{"formula": "Cu2Si", "sg": "Cmcm, no. 63", "xc": "DFT (r2SCAN)", "λep": 0.269, "conduction-electron mean free path at 300 K [nm]": 16.76}
{"formula": "WVSiGe3", "sg": "Cm, no. 8", "xc": "DFT (r2SCAN)", "λep": 0.230, "conduction-electron mean free path at 300 K [nm]": 9.279}
{"formula": "TaWRu4Pt2", "sg": "C2/m, no. 12", "xc": "DFT (r2SCAN)", "λep": 0.438, "conduction-electron mean free path at 300 K [nm]": 6.685}
{"formula": "La2InSi2", "sg": "Immm, no. 71", "xc": "DFT (r2SCAN)", "λep": 0.503, "conduction-electron mean free path at 300 K [nm]": 5.021}
{"formula": "alpha-titanium", "sg": "P63/mmc, no. 194", "case": "uniaxial [1-100] strain of -0.8%", "xc": "DFT (r2SCAN)", "λep": 0.602, "conduction-electron mean free path at 300 K [nm]": 2.812, "experiment": "unstrained Ti (P63/mmc): electron–phonon coupling constant 0.38 (by McMillan's formula, from Tc and Debye temperature, mu* = 0.13)"}
{"formula": "Zr6C5", "sg": "C2/m, no. 12", "xc": "DFT (r2SCAN)", "λep": 0.273, "conduction-electron mean free path at 300 K [nm]": 11.10}
{"formula": "TiTa2Ru", "sg": "Immm, no. 71", "xc": "DFT (r2SCAN)", "λep": 0.260, "conduction-electron mean free path at 300 K [nm]": 12.37}
{"formula": "SnPtGe", "sg": "F-43m, no. 216", "xc": "DFT (r2SCAN)", "λep": 0.550, "conduction-electron mean free path at 300 K [nm]": 7.948}
{"formula": "Pd", "sg": "Fm-3m", "case": "+1.2% uniaxial strain along [110]", "xc": "DFT (r2SCAN)", "λep": 0.392, "conduction-electron mean free path at 300 K [nm]": 7.584}
{"formula": "ZrMoGe4", "sg": "Cmmm, no. 65", "case": "cell parameters taken from WMoGe4", "xc": "DFT (PBEsol)", "λep": 0.353, "conduction-electron mean free path at 300 K [nm]": 9.492}
{"formula": "MoWB", "sg": "Cmcm, no. 63", "case": "cell parameters taken from NbWB", "xc": "DFT (PBEsol)", "λep": 0.492, "conduction-electron mean free path at 300 K [nm]": 6.031}
{"formula": "TiMoNi", "sg": "Fmmm, no. 69", "xc": "DFT (r2SCAN)", "λep": 0.584, "conduction-electron mean free path at 300 K [nm]": 2.401}
{"formula": "tetragonal SrCuO2", "case": "uniaxial [110] strain of +1.2%", "xc": "DFT (PBEsol)", "λep": 0.146, "conduction-electron mean free path at 300 K [nm]": 20.23}
{"formula": "Nb2Al", "sg": "Fmmm, no. 69", "xc": "DFT (PBEsol)", "λep": 0.633, "conduction-electron mean free path at 300 K [nm]": 4.605}
{"formula": "TaCo", "sg": "Cmcm, no. 63", "xc": "DFT (PBEsol)", "λep": 0.317, "conduction-electron mean free path at 300 K [nm]": 7.966}
{"formula": "Ta3MoSi2", "sg": "Fmm2, no. 42", "xc": "DFT (r2SCAN)", "λep": 0.617, "conduction-electron mean free path at 300 K [nm]": 2.845}
{"formula": "osmium(IV) oxide", "sg": "P42/mnm, no. 136", "case": "+3.6% shear, axes [110] and [001]", "xc": "DFT (PBEsol)", "λep": 0.697, "conduction-electron mean free path at 300 K [nm]": 6.145}
{"formula": "CaMgAl4", "sg": "F-43m", "xc": "DFT (r2SCAN)", "λep": 0.521, "conduction-electron mean free path at 300 K [nm]": 9.241}
{"formula": "Nb4C3", "sg": "C2/m, no. 12", "xc": "DFT (PBEsol)", "λep": 0.455, "conduction-electron mean free path at 300 K [nm]": 6.524}
{"formula": "Pd3Ag", "sg": "Cmmm, no. 65", "xc": "DFT (PBEsol)", "λep": 0.229, "conduction-electron mean free path at 300 K [nm]": 11.92}
{"formula": "GaAlNAs", "sg": "R3m, no. 160", "case": "+1.2% shear, axes [0001] and [11-20]", "xc": "DFT (PBEsol)", "λep": 0.380, "conduction-electron mean free path at 300 K [nm]": 7.200}
{"formula": "NbMoN2", "sg": "Pmc21", "xc": "DFT (r2SCAN)", "λep": 0.617, "conduction-electron mean free path at 300 K [nm]": 4.712}
{"formula": "AgAl7", "sg": "C2/m", "xc": "DFT (r2SCAN)", "λep": 0.425, "conduction-electron mean free path at 300 K [nm]": 14.10}
{"formula": "ZrNbMoRu", "sg": "F-43m, no. 216", "xc": "DFT (r2SCAN)", "λep": 0.668, "conduction-electron mean free path at 300 K [nm]": 5.833}
{"formula": "germanium diphosphide", "sg": "Pa-3, no. 205", "xc": "DFT (PBEsol)", "λep": 0.321, "conduction-electron mean free path at 300 K [nm]": 12.65}
{"formula": "Ta3W", "sg": "Cmcm, no. 63", "xc": "DFT (r2SCAN)", "λep": 0.572, "conduction-electron mean free path at 300 K [nm]": 5.625}
{"formula": "MgScAg2", "sg": "Fm-3m, no. 225", "xc": "DFT (PBEsol)", "λep": 0.328, "conduction-electron mean free path at 300 K [nm]": 7.540}
{"formula": "cobalt digermanide", "sg": "Pnnm, no. 58", "xc": "DFT (PBEsol)", "λep": 0.494, "conduction-electron mean free path at 300 K [nm]": 4.023}
{"formula": "AgPdO2", "sg": "Pmmm, no. 47", "xc": "DFT (PBEsol)", "λep": 0.320, "conduction-electron mean free path at 300 K [nm]": 5.855}
{"formula": "CoNi3Si8", "sg": "Cmmm, no. 65", "xc": "DFT (r2SCAN)", "λep": 0.153, "conduction-electron mean free path at 300 K [nm]": 33.47}
{"formula": "Mg6AlSn", "sg": "Amm2, no. 38", "xc": "DFT (PBEsol)", "λep": 0.427, "conduction-electron mean free path at 300 K [nm]": 10.98}
{"formula": "Ba2SnGe", "sg": "Amm2", "xc": "DFT (PBEsol)", "remark": "doubtful", "λep": 0.215, "conduction-electron mean free path at 300 K [nm]": 7.706}